rev-vdW-DF2 run on Rh(CH₂CHCH₂)₂(CH₂CHCH)* dissociation into Rh(CH₂CHCH₂)₂* and CH₂CHCH* on Rh(211) (remark: this method missed its lab check; the saddle is mainly another motion than the bond's breaking) finished: forward activation barrier from the adsorbed reactant = 0.18 eV